With HSEsol, we obtain for Pt8NiPd (P4/m) (+0.8% (001) biaxial strain) a density of states N(E) averaged over approximately EF ± 0.2 eV of 0.528 states/eV per atom, a spin polarization near EF of -29.57 % and a largest on-site spin moment of 1.435 μ_B. Calculations on Sn2SiGe2 (R3m) (at 6 GPa) with vdW-DF3-opt1 yield a density of states N(E) averaged over approximately EF ± 0.2 eV of 0.120 states/eV per atom. With DFT (LDA), we obtain for Mg3PtAu2 (P4/mmm) (remark: doubtful: it includes the strain energy of another functional's geometry) an E_form of -0.70 eV per atom. With DFT (r2SCAN), we obtain for Mn3Pt2 (P4/mmm) (+2% uniaxial strain along [100], other dimensions held) (remark: not the ground state; doubtful) a lowest optical phonon frequency at Γ (imaginary shown as negative) of 55.20 cm-1.